Computed values

Task: estimate the RPBE ΔSCF on r2SCAN+rVV10 geometries result for a surface Ti atom (bonded to 7 Si, and to N of the adsorbate; 0.2 Å above the adsorbate-free surface's top heavy atom) beside intact adsorbed SiMe3(NMe2) on bare (001) surface of C54-TiSi2 (coverage 0.64 per nm²) (remark: its lab check passed, but had no case like this; the thin slab distorts; the surface is metastable, as it has a lower form; its calibration, in a metal, may not carry over; a bond of the surface opens).
Answer: core-level Ti 2p3/2 binding energy (from the Fermi level, calibrated to one measured line) 454.11 eV

Task: estimate the RPBE ΔSCF on r2SCAN+rVV10 geometries result for a surface Ti atom (bonded to 5 N, and to F of the adsorbate; 0.1 Å below the adsorbate-free surface's top heavy atom) beside reacted hexafluorobutadiene (split into C4F5 (on Ti) and F (on Ti)) on bare TiN(100) (coverage 0.86 per nm²) (remark: its lab check passed, but had no case like this; its calibration, in a metal, may not carry over; other products may be lower).
Answer: core-level Ti 2p3/2 binding energy (from the Fermi level, calibrated to one measured line) 454.93 eV